Computed values

formula	space group	system	functional	remark	result
Tl4CuInTe4	I222	-	r2SCAN+rVV10	-	ΔE$_{f}$ -0.28 eV atom⁻¹
rhombohedral RbBF$_{4}$ (rubidium tetrafluoroborate)	R3m	start: r²SCAN	G0W0 from r2SCAN	-	minimum direct band gap E$_{g}$ (G0W0 on r2SCAN) 13.42 eV; r2SCAN-based G0W0 direct–fundamental gap difference 0.15 eV
rhombohedral BaLaCoPdO$_{6}$	R$\bar{3}$	-	r2SCAN+U	the magnetic order is undecided	maximum on-site magnetic moment 2.95 μ_B; magnetisation μ$_{0M}$ 0.18 T; E(lowest non-FM order) − E(FM) 0.2 meV per magnetic atom
tetragonal MnFe$_{2}$Ir$_{2}$Pt	P4/mmm	-	DFT (PBE)	-	magnetic moment 0.00 μB/atom
SrAc2SeF6	P-3m1	-	r2SCANh	-	magnetic moment 0.00 μB/atom
monoclinic AgCuSiS$_{3}$	Cc	-	r2SCANh	-	theoretical E$_{gap}$ 2.45 eV
tetragonal KB$_{5}$C	P4/mmm	-	DFT (r2SCAN)	-	theoretical density 2.49 g/cm³; energy relative to competing phases -38 meV atom⁻¹; cohesive energy E$_{c}$ 5.75 eV atom⁻¹; DOS at the Fermi level 0.028 per eV per atom
tetragonal ZnCoSe$_{2}$	P$\bar{4}$m2	-	DFT (r2SCAN)	-	ΔE$_{f}$ -0.57 eV atom⁻¹